Calculated properties

ruthenium in P6_3/mmc, (0001) cleavage with Ga replacing Ru atoms at the fracture plane, 3.95 Ga per nm² or 1 per 4 primitive cells of the plane, neutral cell, cut between atomic planes 2.13 Å apart by PBEsol on rescaled r2SCAN geometries (remark: not checked against measurements; may be of another magnetic state) -> change in unrelaxed cleavage energy per Ga atom with respect to the pristine crystal -1.40 eV, rigid-block cohesive strength estimated at the separation of maximum traction in r2SCAN 36.8 GPa, estimated change in peak cohesive stress (σ_max − σ_max,pure)/σ_max,pure at the r2SCAN peak-traction opening -12.7 %